* Al5Ga3 (C2/m): PET-OMAD-S (machine-learned potential) (remark: doubtful) G_Hill 19.26 GPa, modulus of elasticity (Hill average) 52.95 GPa, ν_VRH 0.375, polycrystalline longitudinal sound velocity 4.712 km s⁻¹, isotropic aggregate V_S 2.109 km s⁻¹, θ_D^el 278.2 K
* cubic strontium zirconate (Pm-3m): DFT-PBE G_Hill 89.78 GPa, modulus of elasticity (Hill average) 225.3 GPa, second-order elastic constant C11 313.1 GPa, second-order elastic constant C12 73.29 GPa, second-order elastic constant C44 73.88 GPa; vs lab value: SrZrO3 (perovskite, Pnma): Young's modulus 169.5 GPa (ceramic, pressureless sintered, nanoindentation)
* CdSnO3 (C2/m): SevenNet-l3i5 (machine-learned potential) G_Hill 24.93 GPa, modulus of elasticity (Hill average) 68.92 GPa, ν_VRH 0.382, polycrystalline longitudinal sound velocity 4.529 km s⁻¹, isotropic aggregate V_S 1.977 km s⁻¹, θ_D^el 272.4 K; vs lab value: CdSnO3 (perovskite structure, Pnma): longitudinal speed of sound 6.33 km/s (polycrystal), transverse speed of sound 3.38 km/s (polycrystal)
* wurtzite indium arsenide: PET-MAD-S 1.6 (machine-learned potential) G_Hill 26.85 GPa, modulus of elasticity (Hill average) 69.51 GPa, second-order elastic constant C11 94.28 GPa, second-order elastic constant C12 41.69 GPa, second-order elastic constant C13 30.85 GPa, second-order elastic constant C33 111.7 GPa; vs lab value: InAs (F-43m): shear modulus 28 GPa, Young's modulus 74 GPa
* LaLuF6 (P2/m): PET-MAD-S 1.6 (machine-learned potential) G_Hill 27.86 GPa, modulus of elasticity (Hill average) 74.27 GPa, ν_VRH 0.333, polycrystalline longitudinal sound velocity 4.436 km s⁻¹, isotropic aggregate V_S 2.220 km s⁻¹, θ_D^el 296.0 K
* MnCo2 (Fd-3m): PET-OMat-S (machine-learned potential) G_Hill 51.39 GPa, modulus of elasticity (Hill average) 139.0 GPa, second-order elastic constant C11 196.6 GPa, second-order elastic constant C12 136.7 GPa, second-order elastic constant C44 73.82 GPa, ν_VRH 0.352
* polar orthorhombic zirconia: DFT-PBEsol G_Hill 104.2 GPa, modulus of elasticity (Hill average) 268.0 GPa, energy relative to the P21/c phase 17.60 meV atom⁻¹, ν_VRH 0.286, polycrystalline longitudinal sound velocity 7.559 km s⁻¹; vs lab value: ZrO2 (monoclinic, P21/c): shear modulus 96.5 GPa; ZrO2 (phase not stated): Young's modulus 200 GPa, Poisson's ratio 0.3 (commercial gauge block ceramic), longitudinal speed of sound 7020 m/s, or 7.02 km/s (ceramic, sample density 5.70 g/cm3)
* HfZr3O8 (C222): MACE-MPA-0 (machine-learned potential) G_Hill 35.00 GPa, modulus of elasticity (Hill average) 97.69 GPa, ν_VRH 0.396, polycrystalline longitudinal sound velocity 6.120 km s⁻¹, isotropic aggregate V_S 2.541 km s⁻¹, θ_D^el 348.5 K